First-principles data

| Crystal | Method | Remark | Result |
|---|---|---|---|
| amorphous Ga28Ge14Te58 | r2SCAN with HSE06's shift | a learned potential made the glass | index of refraction (n) for 1550 nm light 3.580 |
| amorphous 60.5ZnO·23.5Ga2O3·16SnO2 | r2SCAN | a learned potential made the glass | low-frequency dielectric constant 13.4 |
| amorphous Si17As6Se57Te20 | r2SCAN with HSE06's shift | a learned potential made the glass; this method failed a lab check: Tauc gap, between like materials | calculated Tauc gap energy ET 1.37 eV |
| amorphous Si0.78Y0.16Ca0.06O0.589N0.847 | r2SCAN+rVV10 | a learned potential made the glass | density (d) 3.334 g/cm3; Young's modulus 161 GPa; mean coordination of the cations 4.59; bond length averaged over all bonds 1.928 angstrom; formation energy per atom -1.98 eV atom⁻¹ |
| amorphous As11Se89 | r2SCAN with HSE06's shift | a learned potential made the glass | index of refraction (n) for 1550 nm light 2.704 |
| amorphous Si46Ge22Al16Zr16 oxide | r2SCAN | a learned potential made the glass | low-frequency dielectric constant 6.19 |
| amorphous 61.3Y2O3·27.4ZrO2·11.3SiO2 | r2SCAN+rVV10 | a learned potential made the glass | density (d) 5.101 g/cm3; Young's modulus 125 GPa; mean coordination of the cations 6.21; bond length averaged over all bonds 2.240 angstrom; formation energy per atom -3.76 eV atom⁻¹ |
| amorphous Sn8Sb27Se65 | r2SCAN+rVV10 | a learned potential made the glass | density (d) 5.148 g/cm3; Young's modulus 19.8 GPa; bond length averaged over all bonds 2.634 angstrom; formation energy per atom -0.193 eV atom⁻¹ |
| amorphous (ZnO)0.582(Ga2O3)0.227(In2O3)0.191 | r2SCAN with HSE06's shift | a learned potential made the glass | index of refraction (n) for 633 nm light 2.018 |
| amorphous Si76H24 (at.%, mass density 2.107 g cm⁻³) | r2SCAN+rVV10 | a learned potential made the glass | Young's modulus 83.0 GPa; CN_avg 4.00; bond length averaged over all bonds 2.341 angstrom; formation energy per atom 0.222 eV atom⁻¹; calculated pressure 1.9 GPa |
| amorphous Si0.68Al0.26B0.06O0.826N0.676 | r2SCAN with HSE06's shift | a learned potential made the glass | calculated Tauc gap energy ET 5.26 eV; index of refraction (n) for 633 nm light 1.755 |
| amorphous 87SiO2·7.3Al2O3·5.6La2O3 | r2SCAN with HSE06's shift | a learned potential made the glass | index of refraction (n) for 633 nm light 1.564 |
| amorphous Si0.71Ca0.29O0.437N0.849 | r2SCAN with HSE06's shift | a learned potential made the glass | calculated Tauc gap energy ET 4.80 eV; index of refraction (n) for 633 nm light 1.894 |
| amorphous Ge15Te59Se26 | r2SCAN with HSE06's shift | a learned potential made the glass | index of refraction (n) for 1550 nm light 3.982 |
| amorphous 64Ta2O5·36Lu2O3 | r2SCAN | a learned potential made the glass | low-frequency dielectric constant 15.2 |
| amorphous (HfO2)0.84(SiO2)0.16 | r2SCAN | a learned potential made the glass | low-frequency dielectric constant 14.9 |
| amorphous Ag10Ge21Si32Se37 | r2SCAN | a learned potential made the glass | low-frequency dielectric constant 18.0 |
| amorphous Sb34Ge6Se60 | r2SCAN with HSE06's shift | a learned potential made the glass | index of refraction (n) for 1550 nm light 3.156 |
| amorphous Si63Li25Na12 oxide | r2SCAN with HSE06's shift | a learned potential made the glass | calculated Tauc gap energy ET 6.36 eV; index of refraction (n) for 633 nm light 1.495 |
| amorphous Ge42As13Te45 | r2SCAN with HSE06's shift | a learned potential made the glass | index of refraction (n) for 1550 nm light 4.701 |
| amorphous Ta50Zr26La24 oxide | r2SCAN with HSE06's shift | a learned potential made the glass | calculated Tauc gap energy ET 4.83 eV; index of refraction (n) for 633 nm light 2.115 |
| amorphous Ge44Ga19Te37 | r2SCAN+rVV10 | a learned potential made the glass | density (d) 5.380 g/cm3; Young's modulus 44.2 GPa; CN_avg 3.44; bond length averaged over all bonds 2.596 angstrom; formation energy per atom -0.0291 eV atom⁻¹ |
| amorphous 39.9Y2O3·55.1SiO2·5.1Al2O3 | r2SCAN with HSE06's shift | a learned potential made the glass | calculated Tauc gap energy ET 6.09 eV; index of refraction (n) for 633 nm light 1.787 |
| amorphous Al78Y22 oxide | r2SCAN | a learned potential made the glass | low-frequency dielectric constant 9.50 |
| amorphous Ge21Si18S61 | r2SCAN | a learned potential made the glass | low-frequency dielectric constant 7.48 |
| amorphous Ga16Se84 | r2SCAN+rVV10 | a learned potential made the glass | density (d) 4.441 g/cm3; Young's modulus 16.6 GPa; CN_avg 2.45; bond length averaged over all bonds 2.397 angstrom; formation energy per atom -0.174 eV atom⁻¹ |
| amorphous 44.3SiO2·42HfO2·13.6Al2O3 | r2SCAN | a learned potential made the glass | low-frequency dielectric constant 9.16 |
| amorphous 61.7ZnO·31.9SnO2·6.4Ga2O3 | r2SCAN with HSE06's shift | a learned potential made the glass | index of refraction (n) for 633 nm light 2.049 |
| amorphous 49.7SnO2·34.7ZnO·8.1Al2O3·7.5Ga2O3 | r2SCAN | a learned potential made the glass | low-frequency dielectric constant 13.8 |
| amorphous Hf75Sc25 oxynitride with 8% N | r2SCAN with HSE06's shift | a learned potential made the glass | calculated Tauc gap energy ET 4.26 eV; index of refraction (n) for 633 nm light 2.169 |
| amorphous 36.4In2O3·44.3ZnO·6.4Ga2O3·12.9SnO2 | r2SCAN | a learned potential made the glass | low-frequency dielectric constant 14.1 |
| amorphous 48.1Al2O3·28.1HfO2·23.7TiO2 | r2SCAN with HSE06's shift | a learned potential made the glass | calculated Tauc gap energy ET 4.42 eV; index of refraction (n) for 633 nm light 1.904 |